We ran r2SCAN+D3(BJ) on a Hf atom occupying a Sc lattice site in tetragonal ScGeTaO₆ (P4₂nm) (1 in 4) and found that its substitution energy is 0.98 eV.

When orthorhombic CuCo₃ (Pmmn) is calculated with LDA, the N(E) within ~0.4 eV of EF is 1.159 states/eV per atom, the spin polarisation near the Fermi level is -66.44 % and the maximum atom-resolved spin moment is 1.590 Bohr magnetons.

When a neutral Mn vacancy in MnTi2O4 (I41/amd) (28-atom cell, from the pure elements) is calculated with PBEsol, the formation energy is -0.77 eV.

When InSbSTe2 (Pm) is calculated with r2SCAN+D3(BJ)-ATM+SOC, the computed band gap is 0.30 eV.

We ran PBEsol on the (001) face of monoclinic Ag₂Pd₅ (C2/c) (7.1 Å film) and found that its N(E) within ~0.2 eV of EF is 1.647 states/eV per atom.

We ran PBEsol on orthorhombic ZrZn₂Ge₂ (Cmcm) and found that its E_form is -0.40 eV atom⁻¹.

When a neutral La-site vacancy (site 1 of 2) in orthorhombic ZnLa₃O₆ (Cmc2₁) (40-atom cell, from the pure elements) is calculated with r2SCAN+SOC (remark: doubtful: it includes the strain energy of another functional's geometry), the formation energy is 13.62 eV.

We ran r2SCAN on hexagonal MoHf₂N₃ (P-6m2) and found that its lattice parameter a is 3.045 Å and its unit-cell parameter c is 16.53 Å.